Simulation summary

| formula | symmetry | system | theory | average nearest-neighbor distance [Å] | avg. NN distance at the Al site (8 neighbors) [Å] |
|---|---|---|---|---|---|
| Al3Co4Si4 | I-43m | on the lattice of Mg3Co4Si4 | DFT-r2SCAN | 2.298 | 2.810 |